{"formula": "Ag5Cu4", "sg": "Fmmm", "case": "(010) surface, 6.1 Å film", "xc": "HSE06", "remark": "doubtful", "average DOS within approximately ±0.2 eV of the Fermi level [states/eV per atom]": 0.328}
{"formula": "InPdHf", "sg": "P-62m", "case": "(10-10) slab, 13.1 Å film", "xc": "r2SCAN", "work function φ [eV]": 4.2}